GaSe, sheet; DFT (PBE); minimum optical phonon frequency ω_min at the Γ point (imaginary modes negative): 52.31 cm-1
Pb2SnTiO6 in P4mm; SevenNet-l3i5 (machine-learned potential); minimum optical phonon frequency ω_min at the Γ point (imaginary modes negative): 18.25 cm-1
VMoN2 in P-3m1; PET-OMat-S (machine-learned potential); minimum optical phonon frequency ω_min at the Γ point (imaginary modes negative): 200.4 cm-1
CeOS in F-43m; MACE-MPA-0 (machine-learned potential); minimum optical phonon frequency ω_min at the Γ point (imaginary modes negative): -86.97 cm-1
GaBP2 in R3m, +2% biaxial strain parallel to (0001), zero out-of-plane strain; PET-OMAD-S (machine-learned potential); minimum optical phonon frequency ω_min at the Γ point (imaginary modes negative): 119.2 cm-1
CdZnSeTe in P3m1; RPBE; minimum optical phonon frequency ω_min at the Γ point (imaginary modes negative): 35.70 cm-1
CaGaSiH in P3m1; DFT (PBE); minimum optical phonon frequency ω_min at the Γ point (imaginary modes negative): 144.6 cm-1
Ru2Ni5Ge2Si2 in P3m1; MACE-MPA-0 (machine-learned potential); minimum optical phonon frequency ω_min at the Γ point (imaginary modes negative): 44.93 cm-1